First-principles data

Within DFT (r2SCAN), LiLuSn in #216 (no spin) is found to have a bulk modulus of 56 GPa.

Sc6ZnGaO2 in #225 was studied in DFT (r2SCAN), where its bulk modulus equals 111 GPa.

full-Heusler Co2FeGe was studied in DFT (r2SCAN), where its bulk modulus equals 212 GPa.

Within r2SCAN+rVV10, Tl2MnSnTe4 in #121 is found to have a bulk modulus of 27 GPa.

Pt5P2 in #15 was studied in DFT (PBE), where its bulk modulus equals 161 GPa.

Lu2ThS4 in #10 was studied in DFT (r2SCAN), where its bulk modulus equals 77 GPa.

Within DFT (PBE), CrVO3 in #148 is found to have a bulk modulus of 206 GPa.

Ce2NiN3 in #71 was studied in DFT (r2SCAN), where its bulk modulus equals 195 GPa.